compound, case, method, remark, segregation energy from a substitutional site in bulk Ru (negative if bound) (most stable site) [eV]
Ni impurity at the (10-12) symmetric tilt boundary with [1-210] tilt axis in hexagonal close-packed Ru, one solute atom per 0.69 nm², PBEsol, the same calculation in r2SCAN missed its lab check, -0.58